Task: estimate the B2GP-PLYP-D3(BJ)//ωB97X-D3(BJ) result for the gas-phase dissociative electron attachment e⁻ + SiCpMe → SiMe + Cp⁻ (remark: not checked against measurements).
Answer: thermochemical reaction threshold ΔE(0 K) 1.23 eV

Task: estimate the transition-state theory on RPBE//r²SCAN+rVV10 result for the etch step *HfBr + HBr(g) → *HfBr-Br + H (on 1 O) (HBr splitting its H-Br bond; once the site has reacted with 1 HBr) on bare amorphous HfO2 (1.19 nm² cell) (remark: not checked against measurements; a barrierless path may exist; a lower path may exist; one patch of a glass that a learned potential made).
Answer: log10 of the rate in s⁻¹ at which a free site reacts over the barrier with the gas at 1 Torr, 25 °C -11.1, log10 of the rate in s⁻¹ at which a free site reacts over the barrier with the gas at 1 Torr, 250 °C -5.7 and log10 of the rate in s⁻¹ at which a free site reacts over the barrier with the gas at 1 Torr, 600 °C -2.7

Task: estimate the HSE06 ΔSCF on r²SCAN geometries result for the complex formed by a C atom occupying an O lattice site and a Ge atom occupying a Zr lattice site in monoclinic ZrO2 [P21/c, no. 14] (charge +2, on the O site with 3 Zr at 2.05 to 2.16 Å, atom: O with 1 C at 1.28 Å and 2 Zr at 2.21 to 2.46 Å, 1.3 Å from the defect) (remark: such values missed their lab check).
Answer: O 1s core-level shift relative to the same site in the perfect crystal 3.13 eV and O 1s BE shift referenced to the mean over O sites in the pristine host 2.88 eV

Task: estimate the rev-vdW-DF2 result for CHCHCH adspecies on the Si termination of NiSi2(111) (remark: this method missed its lab check).
Answer: formation energy with CH4(g) and H2(g) as reference states 3.31 eV

Task: estimate the harmonic transition-state theory on r²SCAN+rVV10//rev-vdW-DF2 result for the decomposition of Si3H8* into SiH3SiHSiH3* and H* over Ni/Si-terminated NiSi(010) (lattice constants ordered b < a < c) (remark: the same calculation in rev-vdW-DF2 missed its lab check on barriers; the surface itself rearranges; a bond is so stretched that an adsorbate may be little more than its pieces; further bonds break past the saddle).
Answer: log10 of the reverse rate constant in s⁻¹ at 300 °C, per site at unit coverages 1.9

Task: estimate the harmonic transition-state theory on r²SCAN+rVV10//rev-vdW-DF2 result for decomposition of adsorbed Co(CH2CHCH2)(CO) to adsorbed Co(CO) and adsorbed CH2CHCH2 on Al/Co-terminated CoAl(110) (remark: the same calculation in rev-vdW-DF2 missed its lab check on barriers; the energy of spin polarization is rev-vdW-DF2's; a structure isn't fully relaxed; may be too high, as its change with spin is borrowed; the slab's lower magnetic state isn't used).
Answer: log10 of the reverse rate constant in s⁻¹ at 300 °C, per site at unit coverages 6.6

Task: estimate the ωB97M-V/SMD//B3LYP-D4 with no outer waters result for [MoO3(C2O4)]²⁻ dissolved in water (distorted trigonal bipyramidal, singlet, ligand bound by 2 carboxyl O; ligand, in any protonation state: oxalate).
Answer: minimum WBI of the Mo–O bonds to the ligand's carboxyl donor atoms 0.27, largest Wiberg index of the Mo–O bonds to carboxyl donor atoms 0.39, lowest Wiberg bond index (WBI) among the molybdenum–oxo bonds 1.51 and max WBI(Mo–O_oxo) 1.52

Task: estimate the transition-state theory with Eckart tunneling on PBE0-D3(BJ)//ωB97X-D3(BJ) result for the gas-phase reaction HN(CH3)2 + Si(CH3)(OSiH3)3 → CH4 + Si(OSiH3)3(N(CH3)2) (second reactant: a molecular model of a methyl; surface modeled: a low-k organosilicate) (remark: not checked against measurements).
Answer: log10 of the high-pressure-limit rate constant (cm³ molecule⁻¹ s⁻¹) at 100 °C -38.0, log10 of the high-pressure-limit rate constant (cm³ molecule⁻¹ s⁻¹) at 200 °C -33.1, log10 of the high-pressure-limit rate constant (cm³ molecule⁻¹ s⁻¹) at 300 °C -29.8 and log10 of the high-pressure-limit rate constant (cm³ molecule⁻¹ s⁻¹) at 400 °C -27.5